Compound  Space group  Theory  Colour parameter L*  CIELAB a*  CIE 1976 b* coordinate  Colour coordinate C* (CIELAB)
Ba₃Sb₂O₇  No. 139  DFT-r2SCAN  25  -6  -20  21
SrLaPt4  F-43m  DFT-r2SCAN  80  5  11  12
BaNiRuP₂  No. 119  DFT-r2SCAN  69  5  5  7
filled β-Mn-type Mo₃Rh₂N  -  DFT-r2SCAN  86  0.00  1  2
SrAgAu₂Ge  No. 44  DFT-r2SCAN  79  0.00  -3  3
Cu₂SnS₃  No. 44  DFT-r2SCAN  57  0.00  -1  1
Eu₅Cd₂Sb₅F  No. 63  r²SCAN+rVV10  66  0.00  -7  7
BaPtAuAs₂  No. 129  DFT-r2SCAN  71  -3  -1  3